DFT results

| crystal | system | method | remark | isotropic part of the ¹³⁹La hyperfine tensor [MHz] | lanthanum-139 axial hyperfine parameter b (with A∥ = a + 2b) [MHz] |
|---|---|---|---|---|---|
| A-type lanthanum sesquioxide | Hf$_\text{La}$-Hf$_\text{La}$ pair, charge -1, spin 1/2, about C1 symmetry, nucleus: La with 7 O at 2.35 to 3.13 Å, 3.65 Å from the atom with the most spin | HSE06 | this charge is never the stable one; the cell is far too small for this state; the isotropic part lacks core polarization | 49.0 | 7.89 |